Calculated properties

the reaction Ir(EtCp)(CO)2* → Ir(CO)2* + (EtCp)* on Ir(111) precovered with 1.9 (EtCp) per nm² (lateral cell area: 1.61 nm²) was studied in harmonic transition-state theory on r2SCAN+rVV10//rev-vdW-DF2 (remark: the same calculation in rev-vdW-DF2 missed its lab check on clean surfaces' barriers; an adsorbate's ring lies on the surface, and has nearly left its metal; the barrier may be too high, as the path starts above the reactants' lowest state; may be too fast, as any rise to the separated fragments isn't counted), where its log10(k_1/s⁻¹), forward step, T = 200 °C equals 5.6, its log10(k_1/s⁻¹), forward step, T = 300 °C equals 7.0 and its log10(k_1/s⁻¹), forward step, T = 400 °C equals 7.9. splitting of RhCl(PF3)2* into co-products RhCl(PF3)* and PF3* on the (100) face of rhodium was studied in harmonic transition-state theory on r2SCAN+rVV10//rev-vdW-DF2 (remark: the same calculation in rev-vdW-DF2 missed its lab check on barriers; a bond is so stretched that an adsorbate may be little more than its pieces; it probably has a faster way to split), where its log10(k_1/s⁻¹), forward step, T = 200 °C equals 11.3, its log10(k_1/s⁻¹), forward step, T = 300 °C equals 11.4 and its log10(k_1/s⁻¹), forward step, T = 400 °C equals 11.5. the bond scission CH3CH(CH3)OH(a) → CH3C(CH3)OH(a) + H(a) on Ru(0001) with an ethylbenzene adlayer of 1.3 molecules/nm² (1.59 nm² cell, PhEt: ethylbenzene) was studied in harmonic transition-state theory on rev-vdW-DF2 (remark: this method missed its lab check on clean surfaces' barriers; may be too fast, as any rise to the separated fragments isn't counted), where its log10(k_1/s⁻¹), forward step, T = 200 °C equals 5.7, its log10(k_1/s⁻¹), forward step, T = 300 °C equals 6.8 and its log10(k_1/s⁻¹), forward step, T = 400 °C equals 7.7. Within harmonic transition-state theory on rev-vdW-DF2, scission of surface-bound Mo(CH2CHCH2)3(CH2CHCH) into surface-bound Mo(CH2CHCH2)3 and CH2CHCH on Mo(110) predosed with O to 9.1 atoms/nm² (lateral cell area: 1.75 nm²) (remark: this method missed its lab check on clean surfaces' barriers) is found to have a log10(k_1/s⁻¹), forward step, T = 200 °C of 9.0, a log10(k_1/s⁻¹), forward step, T = 300 °C of 9.8, a log10(k_1/s⁻¹), forward step, T = 400 °C of 10.4 and a log10 of the reverse rate coefficient in s⁻¹ per surface site at 300 °C, for unit coverages of the reacting species of 1.5.